Computed values

Calculations on Ga3Al2P3Sb2 (space group R3m) with PET-OMat-S (machine-learned potential) yield a lowest optical phonon at the zone centre (negative if imaginary) of 37.28 cm⁻¹.
In experiments on unstrained BN (cubic, F-43m), the electronic permittivity is 4.5 (300 K). With DFT (PBE), we obtain for BN (space group F-43m) (+2.4% uniaxial strain along [110], other dimensions held) a lowest optical phonon at the zone centre (negative if imaginary) of 957.2 cm⁻¹ and a mean electronic relative permittivity of 4.646.
With PET-MAD-S 1.6 (machine-learned potential), we obtain for YScIn2N4 (space group Pmmm) (+1% uniaxial strain along [001]) a lowest optical phonon at the zone centre (negative if imaginary) of 110.5 cm⁻¹.
With GFN1-xTB (tight binding), we obtain for AlB₃N₃P (space group P3m1) a lowest optical phonon at the zone centre (negative if imaginary) of -60.19 cm⁻¹.
With PET-OMat-S (machine-learned potential), we obtain for InGaSb2 (space group P3m1) a lowest optical phonon at the zone centre (negative if imaginary) of 31.58 cm⁻¹.
Calculations on HfWO₅ (space group Pmma) (under 10 GPa) with r2SCAN meta-GGA yield a lowest optical phonon at the zone centre (negative if imaginary) of -203.4 cm⁻¹.
With SevenNet-0 (machine-learned potential), we obtain for RbLiTa₂O₆ (space group Amm2) a lowest optical phonon at the zone centre (negative if imaginary) of -178.2 cm⁻¹.
Calculations on iron diboride (FeB₂) (space group Pnma) (+2% (010) biaxial strain, out-of-plane dimension fixed) with PET-OMat-S+D3(BJ) (machine-learned potential) yield a lowest optical phonon at the zone centre (negative if imaginary) of 212.4 cm⁻¹.
Calculations on CrTiN₂ (space group P6₃/mmc) with MACE-MPA-0 (machine-learned potential) yield a lowest optical phonon at the zone centre (negative if imaginary) of 111.8 cm⁻¹.
With PET-MAD-S 1.6+D3(BJ) (machine-learned potential), we obtain for Lu₂ScInN₄ (space group R3m) a lowest optical phonon at the zone centre (negative if imaginary) of 89.33 cm⁻¹.
Calculations on spinel Y₂CdS₄ (space group Fd-3m) ((001) biaxial strain, ε = +1.5%) with DFT (PBEsol) yield a lowest optical phonon at the zone centre (negative if imaginary) of 51.92 cm⁻¹.
Calculations on Y₆InAlN₈ (space group C2/m) (+1.5% uniaxial deformation along [100], cell otherwise fixed) with PET-OMAD-S (machine-learned potential) yield a lowest optical phonon at the zone centre (negative if imaginary) of -86.61 cm⁻¹.